Simulation summary

When GaBa3O5 in I4/mcm is calculated with HSE06 hybrid DFT, the density of states within about 0.4 eV of the Fermi level is 0.734 states/eV per atom.